Computed values

## interstitial H in loosely packed, low-density amorphous InGaZnO4 (5.53 g/cm³), independent structural model 1 with 168 atoms
HSE06 (relaxed in HSE06) + transition-state theory with r2SCAN prefactors results
remark: a learned potential made the glass; the activation energy is too high, to judge by measurements; the highest saddle's energy is only estimated
log10 of the defect diffusion coefficient in cm²/s at 100 °C, with the Fermi level at the CBM and trapping at charge -1: -16.5
log10 of the defect diffusion coefficient in cm²/s at 200 °C, with the Fermi level at the CBM and trapping at charge -1: -13.2
log10 of the defect diffusion coefficient in cm²/s at 300 °C, with the Fermi level at the CBM and trapping at charge -1: -11.1
log10 of the defect diffusion coefficient in cm²/s at 400 °C, with the Fermi level at the CBM and trapping at charge -1: -9.6

## C-type (bixbyite) Y2O3(111) without adsorbates, surface O atom (bonded to 3 Y, and to Mo of the adsorbate; 0.1 Å below the adsorbate-free surface's top heavy atom; one of 2 alike) beside reacted MoO2Cl2 (split into ClMoO2 (on O and Y) and Cl (on Y)), θ = 0.52 nm⁻²
PBEsol ΔSCF on r2SCAN+rVV10 geometries results
remark: its lab check passed, but had no case like this; other products may be lower
O 1s binding energy (referenced to the vacuum level of the adsorbate-free surface, calibrated to one measured line): 534.72 eV
O 1s binding energy shift relative to the substrate peak: 0.68 eV

## (101) face of alpha-cristobalite SiO2 carrying 4.9 hydroxyls per square nanometre as single silanols, I atom (bonded to Hf; one of 4 alike) of intact adsorbed HfI4, θ = 0.61 nm⁻²
r2SCAN ΔSCF on r2SCAN+rVV10 geometries results
remark: its lab check passed, but had no case like this
I 3d5/2 binding energy (referenced to the vacuum level of the adsorbate-free surface, calibrated to one measured line): 625.23 eV

## β-Si3N4(0001) with 6.0 NH2 and 6.0 NH per nm², gain peak (mostly the N-H stretch of hydrogen-bonded NH bonded to two Si; the lower in wavenumber of 2 such) in the infrared difference spectrum (after less before, reacting groups only, field normal to the surface, 20 cm-1 line width) of the step N-H* + SiMe3Cl → N-SiMe2Cl* + CH4, 1.5 nm² cell
r2SCAN+rVV10 results
remark: not checked against measurements; the product may have lower forms
infrared intensity per cell of a single line as high as the gain peak: 89 km/mol

## rock salt ZnO with Na on 4.17% of the cation sites and Sc on 4.17% of the cation sites, stress-free, one quasi-random Zn44Na2Sc2O48 cell
r2SCAN+rVV10 results
cell volume divided by the number of cation sites: 19.49 Å3

## hydroxylated rutile SnO2(110), with 4.7 terminal OH and 4.7 bridging OH per nm², surface Sn atom (bonded to 6 O; 2.0 Å below the surface's top heavy atom; one of 12 alike)
HSE06 ΔSCF on r2SCAN+rVV10 geometries results
remark: its lab check passed, but had no case like this; its calibration, in a metal, may not carry over
Sn 3d5/2 binding energy (referenced to the vacuum level, calibrated to one measured line): 492.36 eV

## neutral Kr atom interacting with a neutral Ta atom in vacuum, lowest-lying state found, rV(r)/(Z_1Z_2) in atomic units
scalar-relativistic r2SCAN results
remark: not checked against measurements
Coulomb screening factor for atoms 0.8 Å apart: 0.0115
Coulomb screening factor for atoms 0.9 Å apart: 0.00810
Coulomb screening factor for atoms 1 Å apart: 0.00577

## reaction Mo(Cp)* + O* → Mo(cyclo[CCHCHCHCH])* + OH* on Mo(110)
optB88-vdW//rev-vdW-DF2 results
remark: this method puts whole depositions too far uphill
reaction energy at infinite separation of the adsorbed species: 0.83 eV

## H2O2 adsorbed on a free monolayer of WSe2, coverage 0.66 per nm², intact
ωB97M-V//r2SCAN+rVV10 results
remark: not checked against measurements
adsorption energy, defined as E(adsorbate/surface) − E(surface) − E(free adsorbate): -0.22 eV

## Al/F co-doped SrTiO3 perovskite (1 Al replacing Ti and 1 F replacing O per 8 f.u.), zero-stress geometry in P1, lowest-energy atomic arrangement found, axes chosen so that apc ≤ bpc ≤ cpc
PBEsol on r2SCAN+rVV10 geometries results
remark: not checked against measurements; its symmetry isn't settled
average Born effective charge of Sr along the a axis: 2.52 e
mean Born effective charge Z*bb of Sr: 2.52 e
⟨Z*cc⟩ of Sr: 2.62 e
average Born effective charge of Ti along the a axis: 6.92 e
mean Born effective charge Z*bb of Ti: 6.92 e
⟨Z*cc⟩ of Ti: 6.57 e

## boron at the coincidence-lattice interface of ruthenium (0001) with the nitrogen-terminated (111) face of TiN, 1 solute per 1.01 nm², 16:13 surface unit cell match, twist angle 13.9°, TiN strain 0.3% and 0.3%
DFT-r2SCAN results
remark: this method missed its lab check; an idealized interface, with no sites tried inside the TiN
change in Griffith work of interfacial separation per solute atom (Rice-Wang, negative if embrittling), solute on the TiN fracture surface: -2.04 eV
change in interfacial work of separation ΔW_sep per area, solute on the TiN side after fracture: -0.32 J/m²

## a-Ga-Zn-O (cation ratio Ga:Zn = 1:2), O atom (bonded to 2 Ga and 2 Zn; 3.89 Å from the defect) at interstitial H (charge -1; as a hydroxyl; nearest metals Zn at 2.4 Å, Ga at 2.4 Å, Zn at 2.4 Å, Zn at 2.7 Å and Zn at 2.7 Å)
DFT-r2SCAN results
remark: such values missed their lab check; a learned potential made the glass; metals trap two of the electrons, and in HSE06 such forms are almost never as stable as charge +1
¹⁷O quadrupole coupling constant (C_Q): 0.94 MHz
electric-field-gradient (EFG) asymmetry η: 0.15

## lone platinum atom on a free-standing one-layer 1H-WSe2 membrane with a small pore of two neighbouring missing Se columns, where the adatom comes to rest
r2SCAN+rVV10 results
Bader charge on the Pt atom: -0.53 e
Hirshfeld spin population of Pt, N↑ − N↓: 0.00 Bohr magnetons
M_tot: 0 Bohr magnetons
minimum Pt–W distance: 2.57 Å

## Ga-doped SiGe (F-43m, 8.7×10²⁰ cm⁻³, 3.7% of Si sites substituted), non-SOC calculation, ordered alloy host at its undoped r2SCAN lattice constants, periodic neutral impurity array
LAK on r2SCAN geometries results
remark: the same calculation in HSE06 missed its lab check
hole optical effective mass: 0.343 m_0
unscreened Drude plasma energy: 1.87 eV

## AlH(CH3)2F/Al3Ti(110) (Al-terminated)
rev-vdW-DF2 results
remark: this method missed its lab check
ΔEf [Al(s), CH4(g), HF(g), H2(g) reference]: -1.53 eV

## an isolated pair of neutral Nb and Tc atoms, lowest electronic state found, relative to the separate atoms
scalar-relativistic MP2 results
remark: not checked against measurements
two-body interaction energy at 1 Å separation: 174.8 eV

## bare Ru(0001), surface Ru atom (bonded to 9 Ru, and to C and S of the adsorbate; 0.2 Å above the adsorbate-free surface's top heavy atom) beside reacted thiophene (rearranged), coverage 0.99 per nm²
RPBE ΔSCF on r2SCAN+rVV10 geometries results
remark: its lab check passed, but had no case like this; other products may be lower
Ru 3d5/2 binding energy (referenced to the Fermi level, calibrated to one measured line): 279.94 eV
Ru 3d5/2 binding energy shift relative to the substrate peak: -0.06 eV

## RuSi (Pm-3m, No. 221), free-standing [100] nanowire (d = 0.93 nm), 16-atom Ru8Si8 repeat unit
PBEsol on rescaled r2SCAN geometries results
remark: this method missed its lab check on elements' work functions
WF: 4.57 eV

## twofold-coordinated N with a dangling bond (bonded to two Si) near Si3N4/Al0.25Ga0.75N interfaces on polar Al0.25Ga0.75N faces, depth 3.4 Å in a-Si3N4 from interface 2 with the N face (000-1) of Al0.25Ga0.75N
DFT-HSE06 results
remark: one site in one model
net spin moment of the cell at charge -1: 0.00 Bohr magnetons
minimum bond length at the N atom (N–Si bond), charge state -1: 1.639 Å
net atomic charge on the N atom from IAO population analysis, charge state -1: -1.19 e

## diamond cubic Si (Fd-3m, No. 227), Sn_Si–S_Si, net magnetization 1 μB (q = +1), 0 μB (q = 0)
DFT-r2SCAN results
remark: this method missed its lab check
(+1/0) thermodynamic transition level above the valence band edge: 0.63 eV
donor ionization energy (+1/0): 0.14 eV

## hexagonal GaN, O_N–B_Ga, charge +1, atom: B with 3 N at 1.53 to 1.54 Å, part of the defect
PBEsol ΔSCF on r2SCAN geometries results
remark: such values missed their lab check, which had only other elements
B 1s core-level shift with respect to B_Ga in the 0 charge state: 0.35 eV

## amorphous HfO2 with 6.7 OH/nm², reaction [C6H6N]* + Ru(EtCp)2 → EtCp* + [C6H6N]Ru(EtCp) (Ru(EtCp)2 = bis(ethylcyclopentadienyl)ruthenium) at a full inhibitor layer of aniline (bound by aniline + OH* → C6H6N* + H2O; 4.2 per nm²), 1.19 nm² surface unit cell, gas-phase pressure of 10 Pa
transition-state theory on optB88-vdW//r2SCAN+rVV10 results
remark: not checked against measurements; from a constrained structure, not a true saddle; one patch of a glass that a learned potential made; with estimated vibrations
log10(k/s⁻¹) from the adsorbed state at 250 °C: -41.9

## wurtzite AlN with Y on 25% of the cation sites, stress-free, one quasi-random Al36Y12N48 cell, single domain
r2SCAN+rVV10 results
e33^clamped-ion: -0.50 C m⁻²
internal-strain contribution to the piezoelectric constant e33: 2.42 C m⁻²
clamped-ion elastic constant C33: 382 GPa

## B2 RuGa (Pm-3m), averaged over orientations, single crystal with fully diffuse surfaces
PBEsol + a Boltzmann size-effect model results
remark: not checked against measurements; its bulk resistivity comes from a calculation that missed its lab check
line resistivity at 295 K (5 nm CD, aspect ratio 1): 22.3 μΩ cm
line resistivity at 295 K (10 nm CD, aspect ratio 1): 16.3 μΩ cm
line resistivity at 295 K (20 nm CD, aspect ratio 1): 13.4 μΩ cm
line resistivity at 295 K (50 nm CD, aspect ratio 1): 11.8 μΩ cm

## a single Ru adatom on W(110) with Mn in a quarter of its top layer
RPBE results
remark: the same calculation in r2SCAN+rVV10 missed its lab check on metal adatoms; the added element's arrangement is assumed
adatom binding energy relative to the free atom (negative = bound): -6.145 eV

## single Rh adatom on bare CoSi2(111), ending in a Si-Co-Si trilayer
r2SCAN+rVV10 results
shortest distance to an Si atom at the most stable adsorption site: 2.34 Å
Δz from the clean surface's topmost atom, at the most stable binding site: 0.78 Å
QTAIM (Bader) charge at the minimum-energy site: -0.78 e
magnitude of the adatom's Hirshfeld magnetic moment (spin only) at the lowest-energy site: 0.00 Bohr magnetons

## loss of the cyclo-CCHCHCHCH ligand from Ni(cyclo-CCHCHCHCH)(CH2CHCH2)* to the Ni(111) surface, leaving Ni(CH2CHCH2)*
r2SCAN+rVV10//rev-vdW-DF2 results
remark: this method puts whole depositions too far uphill
reaction energy at infinite separation of the adsorbed species: 1.04 eV

## substrate-free film of 6 cation layers cut parallel to (0001) from a wurtzite-type AlN crystal (P63mc), without adsorbed species
r2SCAN+rVV10 results
remark: not checked against measurements; it may have no barrier to the lower form; only metastable
polar displacement at the film center normalized to the bulk value (along the bulk polar direction): 85 %
magnitude of the in-plane cation–anion polar displacement at the film center: 0.000 Å
surface-normal component of the polar displacement at mid-thickness (cations vs. anions, toward the positive face): 0.500 Å

## F⁻ attack on a Ge(SiH3)(OH)2-SiH3 cluster representing SiGe with Ge–Si bond rupture in aqueous medium, 3 extra explicit H2O, [etchant] = 1 M, associative pathway
DLPNO-CCSD(T)/CBS//B3LYP-D4 plus ωB97M-V/SMD solvation results
remark: this method missed its lab check; the change with temperature is unreliable; ωB97M-V's barriers for Ge and SiGe are far above those from measured etch rates
log10 k (Eyring, per bond, k in s⁻¹, 80 °C, 1 M etchant): -8.7

## the gas-phase reaction Zr(vinyl)(OMe)3 → ZrH(OMe)3 + C2H2
PBE0-D3(BJ) results
magnitude of the imaginary frequency at the transition state: 366 1/cm
TS C-H bond distance (cleaving bond): 1.896 Å
TS Zr-C bond distance (cleaving bond): 2.529 Å
length of the incipient Zr-H bond at the first-order saddle point: 1.905 Å

## amorphous In-Ga-Zn oxide (In:Ga:Zn = 3:1:2), O atom (bonded to 1 In and 2 Zn; to 2 In and 2 Zn without the defect; 1.99 Å from the defect) at interstitial H (charge -1; as a hydroxyl; nearest metals Zn at 2.3 Å, Zn at 2.5 Å, In at 2.8 Å, In at 2.8 Å and Zn at 2.9 Å)
HSE06 on r2SCAN geometries results
remark: such values missed their lab check; a learned potential made the glass; it may ionize in a larger cell; metals trap two of the electrons, and in HSE06 such forms are almost never as stable as charge +1
¹⁷O quadrupole coupling constant (C_Q): 2.91 MHz

## CCC/γ-TiAl(110) (Al-terminated)
optB88-vdW//rev-vdW-DF2 results
remark: the same calculation in rev-vdW-DF2 missed its lab check
E_f (vs. CH4(g), H2(g)): 3.62 eV